Al(110) slab, 12.8 Å thick film | PBEsol | workfunction: 4.21 eV [expt.: work function = 4.28 eV (fcc, (110) face)]
WSnTeSe3 (C2/m) | r2SCAN | mass density: 6.526 g cm⁻³ | avg. NN distance r_NN: 2.609 Å | cell parameter a: 13.09 Å | lattice parameter b: 8.542 Å | lattice parameter c: 7.012 Å | lattice parameter β (conventional cell): 120.0 °
Ba2CaMoO6 (Fm-3m) | PBEsol | formation energy from the elements: -2.75 eV per atom
Ge4Si3Sn (Fmm2) | AM05 | density of states within about 0.4 eV of the Fermi energy: 0.033 states/eV per atom | energy of mixing ΔE_mix (reference states: SnGe and SiGe, both in space group Pmma): 21.25 meV atom⁻¹
YScAl2O6 (R3), Hg substituting for Sc, 1 in 4 | LDA | cell parameter a: 5.189 Å | lattice parameter c: 13.37 Å | doped-site bond distance d_avg, averaged over the 6 nearest neighbours: 2.262 Å | change in cell volume per atom: 1.590 %
Mo3S8W (P-6m2), Br dopant on a S site (site 4 of 4), 1 out of 24 | PBE (remark: doubtful: it includes the strain energy of another functional's geometry) | substitution energy: 2.01 eV
MoSe4Ta, two-dimensional structure | r2SCAN | workfunction: 5.57 eV
Sb4S3Se3 (Pm), neutral S interstitial, 40-atom cell, from the pure elements | r2SCAN+D3(BJ) | defect formation enthalpy ΔH_f: 0.75 eV
Ta3Ti5Si8 (Pmm2) | r2SCAN (remark: doubtful: it includes the strain energy of another functional's geometry) | formation energy from the elements: -0.41 eV per atom
NaO2Y(11-20) slab (R-3m), 5.1 Å thick film | HSE06@PBE | calculated band gap: 3.33 eV
beta-AlNaO2(010) slab, 10.6 Å thick film | PET-OMat-S (machine-learned potential) | specific surface energy: 1.38 J/m²
Mg2Sr3Zr3 (P-4m2) | PBE | density of states within about 0.4 eV of the Fermi energy: 1.310 states/eV per atom
F3O2Ta2 (C2/c), Sb dopant on a Ta site, 1 out of 8 | PBE (remark: doubtful) | density of states within about 0.4 eV of the Fermi energy: 0.253 states/eV per atom
Al8KLa (C2/m), neutral Al vacancy (site 1 of 4), 30-site supercell, all Δμ = 0 relative to the elemental phases | PBE | defect formation enthalpy ΔH_f: 1.03 eV
Al2AsBi (R3m) | PBEsol | cell parameter a: 4.245 Å | lattice parameter c: 20.90 Å | mass density: 5.160 g cm⁻³ | avg. NN distance r_NN: 2.540 Å | minimum atomic pair distance r_min: 2.469 Å
MoSi6W2 (C2/m) | PBE | cell parameter a: 12.06 Å | lattice parameter b: 4.565 Å | lattice parameter c: 4.552 Å | mass density: 8.526 g cm⁻³ | avg. NN distance r_NN: 2.610 Å | lattice parameter β (conventional cell): 100.7 °
AuCuIn8(010) slab (C222), 17.9 Å thick film | PBE | density of states within about 0.2 eV of the Fermi energy: 0.414 states/eV per atom
Fe3Ga (P4/mmm), Sn substituting for Ga, under -0.75% of biaxial strain in the (001) plane, 1 in 8 | PBEsol | cell parameter a: 3.591 Å | lattice parameter c: 3.663 Å | doped-site bond distance d_avg, averaged over the 12 nearest neighbours: 2.612 Å | change in cell volume per atom: 1.520 %
O7Sc2SiTi(010) slab (Cm), 8.7 Å thick film | PBE (remark: doubtful: it includes the strain energy of another functional's geometry) | specific surface energy: 1.18 J/m²
K3NaTe2 (P-4m2) | PBE (remark: doubtful) | ε_s: 7.7
Ga6AlAs7 (Cm) | HSE06@PBE | calculated largest spacing between adjacent energy levels near the Fermi level: 1.377 eV | calculated highest occupied to lowest unoccupied eigenvalue gap: 1.377 eV
Li2PdH4 (I4/mmm), (101) surface, 3.7 Å film | HSE06 | EA: 2.74 eV
In2SSe (R3m), two-dimensional structure, 2-layer slab | PBE0@PBE (remark: doubtful) | EA: 4.35 eV
Mo4S3Te2Se3 (Pm) | HSE06@PBE | calculated band gap: 1.16 eV
Ni3O6S (R3), neutral Ni vacancy (site 1 of 3), 40-atom host supercell | PBE | average outward movement of the atoms coordinating the defect site: 0.041 Å | displacement d_max of the most displaced host atom: 0.382 Å
CdZnSe2 (P-4m2), neutral H interstitial, 32-atom cell | LDA | displacement d_max of the most displaced host atom: 0.625 Å
S2Si, (110) slab, approximately 10 Å thick, with O on the outermost S sites | HSE06@PBE | calculated direct band gap: 4.408 eV
AlAs6Ga5 (P3m1), In dopant on a Ga site (site 2 of 5), 1 out of 15 | PBEsol | cell parameter a: 4.024 Å | lattice parameter c: 19.90 Å | doped-site bond distance d_avg, averaged over the 4 nearest neighbours: 2.595 Å | change in cell volume per atom: 1.142 %
MoO12W3 (P4), neutral W vacancy (site 3 of 3), 32-atom host supercell | PBE | net μ_spin per cell: 2 μ_B | largest single-site spin moment (m_max): 0.314 μ_B
cassiterite (O2Sn), neutral Sn vacancy, 24-atom host supercell | PBEsol | net μ_spin per cell: 3.937 μ_B | largest single-site spin moment (m_max): 0.408 μ_B
Al2In2PSb3 (R3m) | r2SCAN | cell parameter a: 4.373 Å | lattice parameter c: 43.22 Å
AsGa4P2Sb(11-20) slab (R3m), 4.0 Å thick film | PBEsol | VBM depth below vacuum: 5.28 eV